1. HgZn5S4Te2 (space group R3, No. 146): PET-MAD-S 1.6+D3(BJ) (machine-learned potential) frequency of the lowest Γ-point optical mode (negative values denote imaginary frequencies) 42.13 cm⁻¹